Calculated properties

Calculations on an O atom (bonded to 4 Ga at 1.87 to 2.25 Å) in amorphous Ga2O3 (defect-free, quenched sample 5) with r2SCAN meta-GGA (remark: such values missed their lab check; a learned potential made the glass) yield a quadrupole coupling C_Q of ¹⁷O of 4.24 MHz and a field-gradient asymmetry η of 0.58.
With HSE06 on r2SCAN geometries, we obtain for a Ga atom (bonded to 4 O at 1.85 to 1.87 Å) in amorphous phase of In-Ga-Zn-O with 1:3:6 cation stoichiometry (no defects, quench #8) (remark: such values missed their lab check; a learned potential made the glass; the sign means little, as η is near 1) a quadrupole coupling C_Q of ⁷¹Ga of 9.6 MHz.
Calculations on atomic N adsorbed on GaN(0001), with H on three in four of the top Ga atoms (0.95/nm² coverage) with r2SCAN+rVV10 (remark: the slab has an unscreened polarization field; at best metastable, as a reacted form is lower in r2SCAN+rVV10; a bond of the surface opens) yield a shortest bond from adsorbate N to surface Ga of 1.93 Å and a shortest bond from adsorbate N to surface N of 1.41 Å.
With r2SCAN meta-GGA, we obtain for P on Si's site with added H near the interface of SiO2 on Si(001) (model 3) (7.7 Å into the Si from interface 1) (remark: one site in one model; shallow levels aren't counted; the passivant doesn't stay bonded at the defect; its depth differs with its charge) a stable charge with the Fermi level at the VBM of Si of 2 e and a stable charge with the Fermi level at the CBM of Si of 0.00 e.
With r2SCAN meta-GGA, we obtain for a Zn atom (bonded to 5 O; 2.57 Å from the defect) at an O vacancy holding two H (charge +2; as one H on metal and a hydroxyl; the missing O was bonded to 2 Ga and 1 Zn; nearest metals Ga at 1.5 Å, Zn at 2.4 Å, Ga at 2.5 Å, Zn at 3.1 Å and Zn at 3.3 Å) in amorphous Ga-Zn-O with Ga:Zn = 1:1 (remark: such values missed their lab check; a learned potential made the glass) a quadrupole coupling C_Q of ⁶⁷Zn of 18.1 MHz and a field-gradient asymmetry η of 0.85.
With r2SCAN+rVV10//rev-vdW-DF2, we obtain for the reaction Al(dmap)I* → AlI* + dmap* on Al/Cu-terminated θ-CuAl2(101) (dmap: 1-dimethylamino-2-propoxide) (remark: the same calculation in rev-vdW-DF2 missed its lab check) an activation barrier from the adsorbed reactant of 1.66 eV.
Calculations on a Zn atom (bonded to 4 O; 3.98 Å from the defect) at an O vacancy holding one H (charge +1; as H on metal; the missing O was bonded to 2 In and 1 Ga; nearest metals In at 2.0 Å, Ga at 2.0 Å, In at 2.1 Å, Ga at 3.2 Å and Zn at 3.6 Å) in amorphous In-Ga-Zn oxide (In:Ga:Zn = 2:1:2) with LAK on r2SCAN geometries (remark: such values missed their lab check; a learned potential made the glass; includes a lasting rearrangement of the glass) yield a quadrupole coupling C_Q of ⁶⁷Zn of 28.8 MHz.
With a mean-field microkinetic model on r2SCAN+rVV10//rev-vdW-DF2 (worse than guessing on published processes), we obtain for MoSi2 deposited by thermal ALD (Mo(CO)6 pulse, then Si3H8 pulse) on Mo/Si-terminated tetragonal MoSi2(110) (doses: 10 Pa for 2 s then 100 Pa for 10 s, with 5 s purges) (remark: this model missed its lab check; growth from the precursor alone may be false; the model has no sink for the precursor's carbon, so any that stays limits growth; no growth of MoSi2, with solid SiC favoured; that may be false, as this functional puts deposition too far uphill) a net Mo growth per cycle (100 °C) of 0.00 atoms/nm², a net Si growth per cycle (100 °C) of 0.00 atoms/nm², a net Mo growth per cycle (200 °C) of 0.034 atoms/nm² and a net Si growth per cycle (200 °C) of 0.069 atoms/nm².
Calculations on monolayer GaSe-type AlSe on a polar monolayer of CuInP2Se6 (√3×√3 on 1×1 cells, rotated by 30°, the polar layer strained to fit, the polar layer's dipole towards GaSe-type AlSe, which lies on its side with the Cu) with r2SCAN+rVV10 (remark: not checked against measurements) yield a conduction band offset (GaSe-type AlSe's edge minus the polar layer's) of 0.472 eV and a conduction band edge of GaSe-type AlSe relative to the vacuum below the polar layer of -4.217 eV.
Calculations on an ordered monolayer of the phosphonic acid C2H7O3P (R-PO(OH)2 → RPO3H* + ½ H2, R = ethyl) on bare Cu(100) with BEEF-vdW on rev-vdW-DF2 geometries (remark: this kind of calculation missed its lab check; at one density or more, a proton has passed between the heads, so the equation gives their average form) yield a packing density with the lowest energy per molecule (out of 3.94, 4.51 and 5.26) of 4.51 molecules/nm².
With HSE06 on r2SCAN geometries, we obtain for a Zn atom (neighbours O at 1.92, 1.99 and 2.03 Å; H at 1.71 Å; nearest metal Zn at 2.93 Å; 1.71 Å from the defect) at an O vacancy holding one H (charge 0; as H on metal; the missing O was bonded to 5 Zn; nearest metals Zn at 2.0 Å, Zn at 2.2 Å, Zn at 2.2 Å, Zn at 2.4 Å and Zn at 2.5 Å) in amorphous Ga-Zn-O with Ga:Zn = 1:5 (remark: a learned potential made the glass; it may ionize in a larger cell; this form is never the stable one in HSE06) a net s spin on the atom (in its PAW sphere) of 0.004 electrons, a net p spin on the atom (in its PAW sphere) of 0.006 electrons and a net d spin on the atom (in its PAW sphere) of 0.002 electrons.
Calculations on vanadium incorporated on the Si sublattice complexed with Cl incorporated on the C sublattice in 4H-SiC (4H polytype, charge 0, spin 1, on the quasi-cubic site of C and the quasi-cubic site of Si, about Cs symmetry, nucleus: Si with 4 C at 1.84 to 1.90 Å, 3.17 Å from the atom with the most spin, mean of 2 alike) with HSE06 hybrid DFT (remark: the isotropic part lacks core polarization) yield a principal ²⁹Si hyperfine value (smallest in size) of -5.49 MHz, a principal ²⁹Si hyperfine value (middle in size) of -6.02 MHz and a principal ²⁹Si hyperfine value (largest in size) of -7.56 MHz.
With r2SCAN with HSE06 band edges, we obtain for a B_N center in Al7 In1 N8 [Cm, monoclinic] (atomically ordered alloy, substitution at the 2a Wyckoff site, 4 neighbouring Al atoms, average site–Al distance 1.94 Å) (remark: a charge may not be stable; a further charge may be stable) a highest stable charge of 6 e.
With RPBE, we obtain for Si substituting for Co at the coincidence interface of B20 CoSi(001) with N-terminated TiN(111) (single antisite per 1.15 nm², domain-matched 6:15 in surface cells, rotated 0°, residual strain of 1.5% and -2.4% in the TiN) (remark: not checked against measurements; an idealized interface, with no sites tried inside the TiN; the host has moments that may be an artifact; the interface was relaxed in a higher electronic state) a segregation energy from a substitutional site in bulk CoSi (negative if bound) (most stable site) of -2.57 eV.
With rev-vdW-DF2, we obtain for adsorbed Mo(CH2CHCHCH2)3 on Mo(110) with preadsorbed H at 11.4 atoms/nm² (lateral cell area: 1.75 nm²) a net Bader charge on the adsorbate of -2.13 e, a work function change on adsorption of -1.01 eV and a highest harmonic wavenumber of the adsorbate of 3108 cm-1.
Calculations on the gas-phase formation of Hf(SiHCl2)I3 and HI from HfI4 and SiH2Cl2 by silylation with ωB97X-D3(BJ) yield an activation entropy at 298 K and 1 bar (from separated reactants, singlet path) of -157.5 J/(mol K) and a zero-point contribution to the activation enthalpy (from separated reactants, singlet path) of -6.5 kJ/mol.
Calculations on one Cd atom on a substrate-free 1H-MoSe2 single layer with an isolated Se vacancy in the upper atomic plane of Se (at the transition state for crossing the sheet) with r2SCAN+rVV10 yield a deformation energy of the sheet of 5.28 eV.
With r2SCAN+rVV10, we obtain for the band of the skeletal bend at N bonded to two C and Hf (mixed with the Hf-N stretch of N bonded to two C and Hf; one mode per cell) at the reacting site after the step Hf-O-H* + Hf(NMe2)4 → Hf-O-Hf(NMe2)3* + HNMe2 (earlier: HfCl4 binds at O-H and loses Cl as HCl, then H2O replaces the grafted group's Cl with OH, releasing HCl (three times)) on α-cristobalite SiO2(101) slab bearing 4.9 single silanols (≡Si-OH) per square nanometer of surface (A_cell = 1.6 nm²) (remark: such values missed their lab check in r2SCAN+rVV10; the product may have lower forms) a harmonic wavenumber of 490 cm-1 and a harmonic wavenumber with D in place of H of 428 cm-1.
With r2SCAN meta-GGA, we obtain for an O atom (bonded to 1 In and 3 Ga; 3.86 Å from the defect) at interstitial H (charge -1; as a hydroxyl; nearest metals Ga at 2.5 Å, Ga at 2.5 Å, Ga at 2.8 Å, In at 2.8 Å and In at 3.0 Å) in amorphous phase of In-Ga-Zn-O with 1:2:1 cation stoichiometry (remark: such values missed their lab check; a learned potential made the glass; it may ionize in a larger cell; metals trap two of the electrons, and in HSE06 such forms are almost never as stable as charge +1; includes a lasting rearrangement of the glass; the sign means little, as η is near 1) a quadrupole coupling C_Q of ¹⁷O of -1.41 MHz and a field-gradient asymmetry η of 0.90.
Calculations on the N2H4* → 2 NH2* step on Rh(111) bearing an adlayer of 9.9 CO/nm² (lateral cell area: 1.01 nm²) with rev-vdW-DF2 (remark: not checked against measurements) yield a reaction energy (each species adsorbed separately) of -0.10 eV.
With HSE06 hybrid DFT, we obtain for Li on Zn's site next to Mg on Zn's site in InGaZnO4 [P2/m] (Ga and Zn ordered in rows, charge +1, spin 1, about Cs symmetry, nucleus: O with 1 Ga at 1.92 Å, 1 Li at 1.99 Å and 1 Zn at 2.04 Å, with the most spin, mean of 2 alike) an isotropic ¹⁷O hyperfine coupling a of -25.3 MHz, an axial ¹⁷O hyperfine coupling b (A∥ = a + 2b) of -63.6 MHz, a quadrupole coupling eQVzz/h of ¹⁷O of -13.8 MHz, a field-gradient asymmetry η of 0.36, a net spin on the atom (in its Voronoi cell) of 0.844 electrons and a net s spin on the atom (in its PAW sphere) of 0.012 electrons.
Calculations on bulk diffusion of O in Ru with rev-vdW-DF2 (remark: the same calculation in r2SCAN missed its lab check) yield an activation energy including any defect formation of 1.01 eV.
Calculations on initially pristine α-MoO3(010) with HCl adsorbed at 5.4 nm⁻² (A = 1.29 nm² per surface cell) with r2SCAN+rVV10 (remark: a rebuilt layer, which a real surface needn't reach; the slab may be too thin) yield a mean Bader charge (added H bonded to 1 O) of 0.66 e and a mean H-O bond length (added H bonded to 1 O) of 1.004 Å.
Calculations on a V_N-Y_Al pair in wurtzite AlN (charge +2, spin 1/2, about Cs symmetry, nucleus: Al with 4 N at 1.88 to 1.94 Å, 2.95 Å from the atom with the most spin, mean of 2 alike) with r2SCAN on HSE06 geometries (remark: rough, as it's sensitive to the k-mesh; the isotropic part lacks core polarization) yield an isotropic ²⁷Al hyperfine coupling a of 12.9 MHz and an axial ²⁷Al hyperfine coupling b (A∥ = a + 2b) of 0.64 MHz.